{"compound": "a free-standing (001) film of 6 cation layers cut from polar orthorhombic (Pca21) HfO2", "system": "polar axis c, 1×2 cell, with 2 × (OH⁻ added on the positive face and H⁺ added on the negative face), doped with 1 Nb for Hf and 1 N for O per 52 Å² cell, dopants in the outermost cation layer at the polarization's negative face", "method": "r2SCAN on r2SCAN+rVV10 geometries", "remark": "not checked against measurements", "solution energy (taking up monoclinic NbON and giving off monoclinic HfO2) [eV per Nb]": -0.846}